Computed values

* MnNbC₂ (101̄0) surface (P6₃/mmc), 7.3-Å-thick slab: DFT-r2SCAN (remark: doubtful) density of states within about 0.2 eV of the Fermi energy 0.484 states/eV per atom
* lithium (001) surface (Fm3̄m), 8.6-Å-thick slab: DFT-PBEsol surface energy σ 0.5 J m⁻²
* MoGeSi (Pmn2₁): DFT-PBE (remark: doubtful: it includes the strain energy of another functional's geometry) ΔEf -0.3 eV atom⁻¹
* 15R-silicon carbide (R3m), N-for-C substitution (site 4 of 5), with 5% nitrogen: GFN1-xTB (tight binding) computed widest DOS gap near the Fermi level EF 1.956 eV, computed ε(lowest unoccupied) − ε(highest occupied) 0.000 eV [expt.: undoped SiC (15R, R3m): band gap 3.0 eV (indirect)]
* BaNbO₃ (R3̄m): DFT-PBE density 6.563 g/cm³, nearest-neighbor distance averaged over all atoms 2.235 Å, average nearest-neighbor distance around Nb (CN = 6) 2.065 Å
* HfZrO4, (001) film, about 8 Å thick ({101} on the underlying tetragonal axes), with S for the outermost O: DFT-PBEsol E_vac − E_VBM 6.9 eV
* Pb₃S₂Se (P3̄m1): TPSS computed lowest direct bandgap 0.284 eV
* SrCo2As2 (I4/mmm), (101) surface, 7.5 Å film: vdW-DF-cx net spin moment 0.0 μB per atom